{"compound": "YScRh₂Te₂", "space_group": "P-4m2, No. 115", "method": "HSE", "formation energy referenced to the F-43m phases of ScRhTe and YRhTe [meV atom⁻¹]": 9.9}